Simulation summary

- rutile TiO2 (P42/mnm), vacancy of O, charge +1, spin 1/2, about Cs symmetry, nucleus: Ti with 6 O at 1.91 to 1.99 Å, 3.51 Å from the atom with the most spin: PBEsol on HSE06 geometries (remark: hardly checked against measurements for such a metal; the defect's images may have set the spin's place; much of the isotropic part may be the PAW potential's error; its structure isn't quite that of the measured centre; the orbital term is left out, and may be large) ⁴⁷Ti isotropic hyperfine coupling constant -1.86 MHz